First-principles data

HSE06 hybrid DFT gives WMoS4 in P-6m2, No. 187 a complexity factor of the holes in HSE06 of 1, a density-of-states mass of the holes in HSE06 of 0.85 mₑ, a hole mass in HSE06, in the lightest direction of 0.62 mₑ, a hole mass in HSE06, in the heaviest direction of 0.99 mₑ, a least vertical distance from the holes' band to the next, near its edge, in HSE06 of 0.28 eV and an assured complexity factor of the holes in HSE06 of 1.